Computed values

## TaNbN [P31m], neutral N vacancy (site 2 of 2), 27-atom cell
r2SCAN meta-GGA results
DOS within ~0.4 eV of EF: 0.432 states/eV per atom

## hcp elemental cadmium (10-10) surface, 10.2 Å slab
GGA-PBEsol results
DOS within ~0.4 eV of EF: 0.346 states/eV per atom

## cubic AlIr3 [Pm-3m, No. 221], neutral Al vacancy (VAl), periodic cell with 32 atoms
r2SCAN meta-GGA results
DOS within ~0.4 eV of EF: 0.889 states/eV per atom

## vanadium(IV) oxide(R), Sb atom occupying a vanadium lattice site (Sb_V), on 1 of 8 sublattice sites
GGA-PBE results
DOS within ~0.4 eV of EF: 0.548 states/eV per atom